Calculated properties

DFT-r2SCAN predicts that La8Cu2In in C2/m has an In 5s electron count per atom (filled states) of 1.2, a centre of gravity of the occupied In 5s states with respect to the Fermi energy of -5.28 eV, an In 5p electron count per atom (filled states) of 2.1 and a centre of gravity of the occupied In 5p states with respect to the Fermi energy of -1.28 eV.
DFT-r2SCAN predicts that CoNi2 in Immm has a cobalt electric field gradient (Vzz) of -2.72 ×10²¹ V/m², a ηQ(Co) of 0.14, a Co quadrupolar coupling constant CQ (absolute value) of 27.6 MHz, a max. NQR freq. (Co) of 5.90 MHz, a nickel electric field gradient (Vzz) of 0.17 ×10²¹ V/m² and a ηQ(Ni) of 0.26.